Computed values

Cd<sub>5</sub>Hg<sub>3</sub>Te<sub>8</sub> (Pm), Pm order with 46% unlike pairs; PET-OMat-S (machine-learned potential); total energy minus that of the Pm configuration in which 33% of pairs are unlike: 0.567 meV atom⁻¹